| compound | system | functional | remark | T_low of the atomic layer deposition window, scanned from 50 to 400 °C [°C] |
|---|---|---|---|---|
| Rh thermal ALD on Rh(211) (precursor: Rh(C5H5)(C2H4)2, reactant: N₂H₄) | doses: 10 Pa for 2 s then 100 Pa for 10 s, with 5 s purges | a mean-field microkinetic model on RPBE//rev-vdW-DF2 (worse than guessing on published processes) | this model missed its lab check; every site acts as a step edge in the model; the precursor already loosens a ligand as it lands; the model has no sink for the precursor's carbon, so any that stays limits growth | 250 |
| thermal ALD of Ru on Ru(0001) from Ru(dmbd)(CO)3, then O2, then H2 | doses: 10 Pa for 2 s then 100 Pa for 10 s then 100 Pa for 10 s, with 5 s purges, dmbd: 2,3-dimethylbutadiene | a mean-field microkinetic model on RPBE//rev-vdW-DF2 (worse than guessing on published processes) | this model missed its lab check; the model has no sink for the precursor's carbon, so any that stays limits growth | 175 |
| Ir thermal ALD (Ir(EtCp)(COD)/purge/O₂/purge/NH₃/purge) on Ir(111) | doses: 10 Pa for 2 s then 100 Pa for 10 s then 100 Pa for 10 s, with 5 s purges, cod: 1,5-cyclooctadiene | a mean-field microkinetic model on optB88-vdW//rev-vdW-DF2 (worse than guessing on published processes) | this model missed its lab check; the model has no sink for the precursor's carbon, so any that stays limits growth | 300 |